ZrSiS (zirconium silicon sulfide) (P4/nmm, #129) (+1.2% biaxial strain in the (001) plane) was studied in DFT-PBE, where its lowest zone-centre optic mode frequency (negative when imaginary) equals 122.8 cm-1.

Within SevenNet-0 (machine-learned potential), HfMoTi2O8 (Cmm2) is found to have a lowest zone-centre optic mode frequency (negative when imaginary) of -231.4 cm-1.

Within DFT-r2SCAN, LiGaMo₂O₈ (P1̄, #2) (-3.6% biaxial strain in the (010) plane, other dimensions held) is found to have a lowest zone-centre optic mode frequency (negative when imaginary) of 75.67 cm-1, an ε_∞ (isotropic average) of 3.769 and an isotropically averaged refractive index n(λ → ∞) of 1.942.

4H-Cu (P63/mmc) was studied in DFT (LDA), where its lowest zone-centre optic mode frequency (negative when imaginary) equals 85.60 cm-1.

SnSi3 (P-3m1) was studied in PET-OMat-S (machine-learned potential), where its lowest zone-centre optic mode frequency (negative when imaginary) equals 48.45 cm-1.

cubic perovskite rubidium magnesium trifluoride (Pm3̄m, #221) was studied in DFT-PBE, where its lowest zone-centre optic mode frequency (negative when imaginary) equals 137.0 cm-1, its ε_∞ (isotropic average) equals 2.186, its isotropically averaged refractive index n(λ → ∞) equals 1.479 and its n_e − n_o equals 0.000.

Within DFT-PBE, rhombohedral tetraaluminium tricarbide is found to have a lowest zone-centre optic mode frequency (negative when imaginary) of 169.1 cm-1.

Ca₂In₂O₅ (I4/mmm, #139) was studied in SevenNet-l3i5 (machine-learned potential), where its lowest zone-centre optic mode frequency (negative when imaginary) equals -279.8 cm-1.